With r²SCAN+rVV10, we obtain for a surface N atom (bonded to 5 Ti, and to C of the adsorbate; 0.3 Å below the adsorbate-free surface's top heavy atom) beside reacted CF (split into C (on N and Ti) and F (on Ti)) on bare TiN(100) (coverage 0.86 per nm²) (remark: other products may be lower) a smallest bond length d(N–Ti) of 1.90 Å, a longest N–Ti bond of 2.17 Å and a N–C bond length to the adsorbate of 1.32 Å.